Computed values

At the DFT (PBEsol) level, AsLa2N in P4/mmm, #123 shows a ΔH_mix relative to LaN (Fm-3m) and LaAs (Fm-3m) of 378.8 meV atom⁻¹.